Sc4Bi3Te [Cmmm]; r2SCAN+rVV10; shortest Sc–Bi bond length 2.96 Å; shortest Sc–Te bond length 2.99 Å
orthorhombic KBa2F6 [#71]; DFT (r2SCAN); shortest Ba–F bond length 2.66 Å; shortest K–F bond length 2.71 Å
monoclinic Li2BaNb2O7 [#12]; DFT (r2SCAN); shortest Nb–O bond length 1.85 Å; shortest Li–O bond length 2.05 Å; shortest Ba–O bond length 2.83 Å
tetragonal Mg2CoAuN [#123]; DFT (r2SCAN); shortest Co–N bond length 1.83 Å; shortest Mg–N bond length 2.16 Å; shortest Mg–Au bond length 2.83 Å
hexagonal CaCu3Zn2 [#191]; DFT (r2SCAN); shortest Cu–Zn bond length 2.51 Å; shortest Ca–Zn bond length 2.99 Å
CoInGa2O6 [C2/c]; r2SCAN+U; shortest Ga–O bond length 1.84 Å; shortest Co–O bond length 1.90 Å; shortest In–O bond length 2.13 Å
tetragonal Au3Cd [#139]; DFT (r2SCAN); Au–Au nearest-neighbor distance 2.92 Å; shortest Au–Cd bond length 2.92 Å
orthorhombic Ti6Co2Pd [#71]; DFT (r2SCAN); shortest Ti–Co bond length 2.34 Å; shortest Ti–Pd bond length 2.64 Å
In2Ga3P3S3 [Pmm2]; DFT (r2SCAN); shortest Ga–S bond length 2.31 Å; shortest Ga–P bond length 2.35 Å; shortest In–S bond length 2.39 Å
hexagonal TlNiF3; r2SCAN+U; shortest Ni–F bond length 2.01 Å; shortest Tl–F bond length 2.91 Å
Ce6CoBr10 [P-1]; r2SCAN+rVV10; shortest Ce–Co bond length 2.49 Å; shortest Ce–Br bond length 2.93 Å
hexagonal Rb2Na3CuAs2 [#194]; r2SCAN+rVV10; shortest Cu–As bond length 2.26 Å; shortest Na–Cu bond length 3.01 Å; shortest Na–As bond length 3.05 Å; shortest Rb–As bond length 3.42 Å
hexagonal Na3Sb [P63/mmc]; r2SCAN+rVV10; shortest Na–Sb bond length 3.06 Å
Ti2VRh [P4/mmm]; DFT (r2SCAN); shortest Ti–Rh bond length 2.68 Å; shortest Ti–V bond length 2.70 Å
monoclinic Y2PdGa2 [#12]; DFT (r2SCAN); shortest Pd–Ga bond length 2.53 Å; Ga–Ga nearest-neighbor distance 2.60 Å; shortest Y–Ga bond length 3.05 Å
SrCaAu2In4 [Amm2]; DFT (r2SCAN); shortest Au–In bond length 2.85 Å; shortest Ca–Au bond length 3.15 Å; shortest Sr–Au bond length 3.16 Å
orthorhombic SrPtZn [#62]; DFT (r2SCAN); shortest Pt–Zn bond length 2.65 Å; shortest Sr–Pt bond length 3.12 Å
P2-type NaCoO2; r2SCAN+U; shortest Co–O bond length 1.93 Å; shortest Na–O bond length 2.32 Å
monoclinic C5H5CuIN3O2 [#14]; r2SCAN+rVV10; shortest Cu–I bond length 2.62 Å
orthorhombic MnCr2AsO8 [#65]; r2SCAN+U; shortest As–O bond length 1.83 Å; shortest Mn–O bond length 1.87 Å; shortest Cr–O bond length 1.89 Å
orthorhombic Y3PdSn2 [#62]; DFT (r2SCAN); shortest Pd–Sn bond length 2.75 Å; shortest Y–Pd bond length 2.96 Å
triclinic NiC8H12S4 [#2]; r2SCAN+rVV10; shortest C–H bond length 1.09 Å; C–C nearest-neighbor distance 1.39 Å; shortest C–S bond length 1.70 Å; shortest Ni–S bond length 2.11 Å
triclinic RbSbSe2 [#2]; r2SCAN+rVV10; shortest Sb–Se bond length 2.54 Å; shortest Rb–Se bond length 3.36 Å
tetragonal La2Ir3AuGa4 [#115]; DFT (r2SCAN); shortest Ir–Ga bond length 2.51 Å; shortest Au–Ga bond length 2.56 Å; shortest La–Ir bond length 3.23 Å
rhombohedral HfZrCTe [#160]; DFT (r2SCAN); shortest Hf–C bond length 2.30 Å; shortest Zr–C bond length 2.42 Å; shortest Zr–Te bond length 2.95 Å
tetragonal VCo2Zn [#123]; DFT (r2SCAN); shortest V–Co bond length 2.44 Å; shortest Co–Zn bond length 2.53 Å
monoclinic La2NI3 [#12]; r2SCAN+rVV10; shortest La–N bond length 2.36 Å; shortest La–I bond length 3.25 Å
tetragonal Cs3BeCl5 [#140]; r2SCAN+rVV10; shortest Be–Cl bond length 2.03 Å; shortest Cs–Cl bond length 3.38 Å
tetragonal FrNaCl2 [#129]; r2SCAN+rVV10; shortest Na–Cl bond length 2.62 Å; shortest Fr–Cl bond length 3.45 Å
tetragonal Pr2Pd2O5 [#84]; DFT (r2SCAN); shortest Pd–O bond length 2.03 Å; shortest Pr–O bond length 2.35 Å
rhombohedral Cs3PdS2 [#167]; r2SCAN+rVV10; shortest Pd–S bond length 2.26 Å; shortest Cs–S bond length 3.47 Å
TiSnCl6 [C2/m]; r2SCAN+rVV10; shortest Ti–Cl bond length 2.34 Å; shortest Sn–Cl bond length 2.77 Å